DFT results

When MoBr4* dissociation to MoBr3* + Br* on B/Mo(110) with 23.2 B atoms/nm² (periodic surface cell of 1.12 square nanometres) is calculated with r²SCAN+rVV10//rev-vdW-DF2 (remark: the same calculation in rev-vdW-DF2 missed its lab check on clean surfaces' barriers; the clean surface's value is doubtful; no saddle was found on the path), the change in energy of the proposed path's highest point on going from the clean to the covered surface, both measured from the gas is 5.54 eV.

We ran optB88-vdW//rev-vdW-DF2 on SiH3CH3* → SiH2CH3* + H* on Ni/Si-terminated NiSi(111) with 1.9 EtCp/nm² preadsorbed (periodic surface cell of 1.54 square nanometres) (remark: the same calculation in rev-vdW-DF2 missed its lab check on clean surfaces' barriers; no saddle was found on the path; it binds differently on the clean surface; the clean surface's cell may differ in width) and found that its change in energy of the proposed path's highest point on going from the clean to the covered surface, both measured from the gas is -0.18 eV.

When AlClI2* → AlI2* + Cl* on a CoAl(110) slab (Al/Co-terminated) with a preadsorbed Cl coverage of 6.6 nm⁻² (periodic surface cell of 0.91 square nanometres) is calculated with optB88-vdW//rev-vdW-DF2 (remark: the same calculation in rev-vdW-DF2 missed its lab check on clean surfaces' barriers; the program warned about an electronic state; the layer rearranges into a higher form than its reference, and a lower one may exist; no saddle was found on the path), the change in energy of the proposed path's highest point on going from the clean to the covered surface, both measured from the gas is 2.00 eV.

When the reaction Co(tmeda)Cl2* → Co(tmeda)Cl* + Cl* on Co/Si-terminated CoSi(100) precovered with 2.6 N(CH3)2 per nm² (1.56 nm² cell, tmeda: tetramethylethylenediamine) is calculated with RPBE//rev-vdW-DF2 (remark: no saddle was found on the path; the top lies below the separated reactants or products), the change in energy of the proposed path's highest point on going from the clean to the covered surface, both measured from the gas is 1.68 eV.